DFT results

formula, symmetry, method, remark, result
Rb3Sc3TiSe8, R-3m, r²SCAN + SOC, -, r2SCAN gap with the coupling 0.73 eV
CuMoRh2, Pmmn, r²SCAN, -, resistivity times mean free path along worst axis 22.7 ×10⁻¹⁶ Ω m²
B4Ru5Sc2, Pbam, r²SCAN, -, states at the Fermi level per eV per atom of its element (Sc 3d) 0.17; states at the Fermi level per eV per atom of its element (Ru 4d) 0.36; states at the Fermi level per eV per atom of its element (B 2p) 0.066
Ag2F9K3Pd, P-3m1, r²SCAN, -, theoretical band gap 0.11 eV
C11H11N3O6S, Cc, HSE, -, theoretical band gap 2.84 eV
IrMoTiV, F-43m, r²SCAN, -, permittivity at 633 nm (ε1) -2.8; permittivity at 633 nm (ε2) 33
KPrTe4, P4/nbm, r²SCAN+rVV10, -, electron mass (in the ab plane) 0.36 m_e; electron mass (along c) 6.4 m_e
C7H10N2O2, P-1, r²SCAN+rVV10, -, hole mass (at 6° from the normal to the bc plane) 2.9 m_e; hole mass (at 4° from b) 7.2 m_e
AuIn, Cmcm, r²SCAN, -, interband ε2 (3 eV) 6.6; interband ε2 (5 eV) 3.5
NH4Al(BH4)4, Fddd, r²SCAN+rVV10 shifted to the HSE06 gap, -, refractive index at long wavelengths 1.57; electronic permittivity 2.46; refractive index at 589 nm 1.58; birefringence at long wavelengths 0.034; birefringence at 589 nm 0.037; Abbe number 52
La2Ga3Al5, P-4m2, r²SCAN, "metallic, and in good metals electrons carry most of the heat", bulk over shear modulus 2.54; longitudinal sound speed 4.75 km/s; transverse sound speed 2.42 km/s; mean sound speed 2.71 km/s; Debye temperature 293 K; minimum lattice thermal conductivity 0.71 W/(m K)
BaO6Sr2Tc, Pc, r²SCAN, -, nearest neighbours (Tc–O) 1.88 Å; nearest neighbours (Sr–O) 2.41 Å; nearest neighbours (Ba–O) 2.62 Å